With PBEsol on HSE06 geometries, we obtain for Pt_Si-Zn_Si in Si (charge -1, spin 1/2, about Cs symmetry, nucleus: Si with 1 Pt at 2.32 Å and 3 Si at 2.35 to 2.39 Å, 2.32 Å from the atom with the most spin, mean of 2 alike) (remark: sensitive to the k-mesh; rough, as it's sensitive to the k-mesh; the isotropic part lacks core polarization) an isotropic part of the ²⁹Si hyperfine tensor of -6.61 MHz and an anisotropic part b of the silicon-29 hyperfine interaction (where A∥ = a + 2b) of -2.52 MHz. Calculations on C_Si-Ti_Si in 4H-SiC (4H polytype, charge -1, spin 1/2, on the quasi-cubic site of Si and the quasi-cubic site of Si, about C1 symmetry, nucleus: Si with 4 C at 1.84 to 1.90 Å, 3.17 Å from the atom with the most spin) with PBEsol on HSE06 geometries (remark: the isotropic part lacks core polarization) yield an isotropic part of the ²⁹Si hyperfine tensor of -25.4 MHz and an anisotropic part b of the silicon-29 hyperfine interaction (where A∥ = a + 2b) of -1.08 MHz. Calculations on Ge on Si's site next to Hf on Si's site in beta-Si3N4 (space group P63/m) (charge -1, spin 1/2, about C1 symmetry, nucleus: Si with 4 N at 1.72 to 1.74 Å, 4.61 Å from the atom with the most spin) with DD-PBE0 on HSE06 geometries (remark: this charge is never the stable one; the isotropic part lacks core polarization) yield an isotropic part of the ²⁹Si hyperfine tensor of -65.9 MHz and an anisotropic part b of the silicon-29 hyperfine interaction (where A∥ = a + 2b) of -3.79 MHz. With r2SCAN on HSE06 geometries, we obtain for N_O-Si_Hf in polar orthorhombic HfO₂ (space group Pca2₁) (charge 0, spin 1/2, on the O site with 3 Hf at a mean 2.10 Å, about C1 symmetry, nucleus: Si with 4 O at 1.69 to 1.97 Å and 1 N at 1.83 Å, part of the defect, 1.83 Å from the atom with the most spin) (remark: this charge is never the stable one; the electron may be partly the host's own; the isotropic part lacks core polarization) an isotropic part of the ²⁹Si hyperfine tensor of 41.6 MHz and an anisotropic part b of the silicon-29 hyperfine interaction (where A∥ = a + 2b) of 0.85 MHz. With PBEsol on HSE06 geometries, we obtain for a Vac_Si center in ZrSiO₄ (space group I4₁/amd) (charge 0, spin 1, about C1 symmetry, nucleus: Si with 4 O at 1.62 to 1.64 Å, 3.07 Å from the atom with the most spin) (remark: a lower, rearranged state exists; the state is in doubt; the isotropic part lacks core polarization) an isotropic part of the ²⁹Si hyperfine tensor of 0.71 MHz and an anisotropic part b of the silicon-29 hyperfine interaction (where A∥ = a + 2b) of -0.38 MHz. With DD-PBE0 on HSE06 geometries, we obtain for C_N-Si_B in hexagonal BN (at the measured lattice, charge +1, spin 1/2, about Cs symmetry, nucleus: Si with 3 N at 1.67 to 1.94 Å and 1 C at 1.74 Å, part of the defect, 1.74 Å from the atom with the most spin) (remark: the isotropic part lacks core polarization) an isotropic part of the ²⁹Si hyperfine tensor of 38.3 MHz and an anisotropic part b of the silicon-29 hyperfine interaction (where A∥ = a + 2b) of -4.30 MHz. Calculations on a Mn_Hf center in hafnon (HfSiO₄) (charge +1, spin 2, about Cs symmetry, nucleus: Si with 4 O at 1.57 to 1.66 Å, 3.52 Å from the atom with the most spin) with PBEsol on HSE06 geometries (remark: the ground state is unsure; the isotropic part lacks core polarization) yield an isotropic part of the ²⁹Si hyperfine tensor of 6.26 MHz and an anisotropic part b of the silicon-29 hyperfine interaction (where A∥ = a + 2b) of -0.27 MHz. With r2SCAN on HSE06 geometries, we obtain for C_Si-Naᵢ in α-quartz SiO₂ (charge 0, spin 1/2, about C1 symmetry, nucleus: Si with 4 O at 1.61 to 1.62 Å, 2.9 Å from the atom with the most spin) (remark: the isotropic part lacks core polarization) an isotropic part of the ²⁹Si hyperfine tensor of -54.2 MHz and an anisotropic part b of the silicon-29 hyperfine interaction (where A∥ = a + 2b) of -3.83 MHz.